DFT results

Ni substituting for Rh (9-fold site) in Rh2Al5 (P63/mmc) (1 in 8) was studied in GGA-PBEsol, where its electronic DOS in a window of about ±0.4 eV centered on the Fermi energy equals 0.201 states/eV per atom. A neutral Al-on-Ga antisite (site 4 of 4) in Ga2Al2P3As (Pm) (32-atom cell) was studied in PBE0@PBE, where its calculated largest spacing between adjacent energy levels near the Fermi level equals 2.624 eV and its calculated energy gap between occupied and unoccupied states equals 2.624 eV. Substitutional S on the N site (SN) (next to 3 Al and 1 Ga) in trigonal Ga3AlN2P2 (P3m1, #156) (1 in every 8 substituted) was studied in r2SCAN meta-GGA (remark: doubtful: it includes the strain energy of another functional's geometry), where its substitution energy equals -0.4 eV. The (0001) face of quartz (SiO2) (P3_121, #152) (d_slab = 10.9 Å) was studied in r2SCAN meta-GGA, where its electron affinity (EA) equals 4.5 eV. Measurements on SiO2 (amorphous) find an electron affinity of 0.9 eV (298 K). Within GGA-PBEsol, cubic MgAuF3 (Pm-3m, #221) is found to have an electronic DOS in a window of about ±0.4 eV centered on the Fermi energy of 0.977 states/eV per atom. Within GGA-PBE, the (010) monoclinic LaCu2InO4 surface (C2/m, #12) (d_slab = 9.1 Å) is found to have a calculated bandgap of 1.2 eV. the (11-20) α-Zr surface (d_slab = 6.5 Å) was studied in PET-OMAD-S (machine-learned potential), where its surface energy equals 1.8 J m⁻². In experiments on Zr (α (hcp), P63/mmc), the mean surface energy is 1.9 J/m². the (001) monoclinic PtPdSi2 surface (P2_1/m, #11) (d_slab = 12.1 Å) was studied in r2SCAN meta-GGA, where its vacuum work function equals 4.7 eV.